First-principles data

| formula | symmetry | system | theory | remark | result |
|---|---|---|---|---|---|
| Pb2CaSbBr2Cl | P4/mmm | - | PET-OMAD-S (machine-learned potential) | - | elastic stiffness constant C44 9.49 GPa; Poisson's ratio (Voigt–Reuss–Hill average) 0.317; polycrystalline longitudinal sound velocity 3.051 km s⁻¹; isotropic aggregate VS 1.581 km s⁻¹; elastic-constant Debye temperature TD 164.6 K |
| Nb2N | #166 | at 8 gigapascals | DFT-r2SCAN | - | lowest zone-center optical phonon frequency (negative if imaginary) 139.5 1/cm |
| Zr2CoSi2 | C2/m | -3% uniaxial strain along [100], other dimensions held | DFT-r2SCAN | without LO-TO splitting | highest-frequency Γ mode without LO–TO splitting 438 1/cm |
| MoTaCN | #25 | - | DFT-r2SCAN | doubtful | direction-averaged resistivity scaling figure of merit (ρ0λ) 57.28 10⁻¹⁶ Ω m² |
| Ruddlesden-Popper ZrBa2O4 | #139 | (001)-plane biaxial strain: -4.5% | GW (G0W0@r2SCAN) | - | computed smallest direct gap 4.806 eV |
| Co2IrNb | #123 | (110)-plane biaxial strain: +1.6% | DFT-PBEsol | - | DOS within ~0.2 eV of EF 0.815 states/eV per atom; mean Fermi velocity ⟨vF⟩ 3.219 10⁵ m/s; direction-averaged ωp 4.625 eV; direction-averaged resistivity scaling figure of merit (ρ0λ) 9.911 10⁻¹⁶ Ω m²; E(ε) − E(0) 11.31 meV/atom; average in-plane stress (σxx + σyy)/2 (tensile > 0) 8.735 GPa |
| SrRuNiSi2 | I-4m2 | - | DFT-HSE06 | doubtful: it includes the strain energy of another functional's geometry | formation energy from the elements -0.67 eV atom⁻¹ |
| ordered Sb2S0.5Se0.5Te2 | #6 | - | HISS | - | computed energy gap 0.81 eV |
| HgTl2SiSe4 | #121 | (100)-plane biaxial strain: +1.5% | PET-OMat-S (machine-learned potential) | without LO-TO splitting | highest-frequency Γ mode without LO–TO splitting 380 1/cm |
| PdTa | #129 | - | PBEsol+DMFT | - | computed energy gap 0.00 eV |
| K2NaTa3O9 | P-3m1 | - | DFT-r2SCAN | - | effective mass of electrons 0.42 m0 |
| Zn2MgSrBa2Se6 | #12 | - | DFT-PBEsol | - | effective mass of electrons 0.40 m0 |
| SnInZn2Pd4 | #123 | - | DFT-PBEsol | - | formation energy from the elements -0.52 eV atom⁻¹ |
| In4TeSe2S | Pm | - | r2SCAN+D3(BJ) | - | hole effective mass mh* harmonically averaged over directions 0.254 m0 |
| CdPb2S3 | #71 | (001)-plane biaxial strain: +1.5% | DD-RSH-CAM | - | computed energy gap 1.17 eV |
| ferroelectric orthorhombic HfO2 | - | (100)-plane biaxial strain: +2% | SCAN+rVV10 | - | E(ε) − E(0) 13.14 meV/atom; average in-plane stress (σxx + σyy)/2 (tensile > 0) 9.626 GPa |